When La2CdSn [Amm2] is calculated with PBEsol (remark: doubtful: it includes the strain energy of another functional's geometry), the formation energy is -0.53 eV per atom.
We ran PBEsol on ordered LiBr0.5Cl0.5 [Fd-3m] and found that its energy relative to the P4/mmm order is -5.742 meV/atom.
We ran PBEsol on ordered Ba0.5Sr0.5TiO3 [P4mm] and found that its volume is 12.3 Å³ per atom.
We ran PBEsol on HfO2 (hafnium oxide) [P3_121] (under +1.5% shear between [11-20] and [1-100]) and found that its theoretical band gap is 4.53 eV. In experiments on unstrained HfO2 (amorphous), the band gap is 5.7 eV (electron energy loss spectroscopy).
When CuBiSe2 [R3m] is calculated with PBEsol, the density is 6.883 g/cm³, the mean distance to the nearest neighbour is 2.518 Å, the lattice constant a is 4.076 Å, the lattice constant c is 21.65 Å and the mean distance from the Se site to its first shell of neighbours is 2.394 Å.
We ran PET-OMAD-S (machine-learned potential) on WSe3 (tungsten triselenide) [Pm-3m] (remark: doubtful: it includes the strain energy of another functional's geometry) and found that its formation energy is 0.21 eV per atom.
We ran GW (G0W0 from PBE) on In3P2As [P3m1] and found that its theoretical smallest direct gap is 0.656 eV.
When ordered Mg0.375Cd0.5Hg0.125Se [Pm] is calculated with LDA, the shortest distance from Se to its first shell of neighbours is 2.545 Å and the longest distance from Se to its first shell of neighbours is 2.624 Å.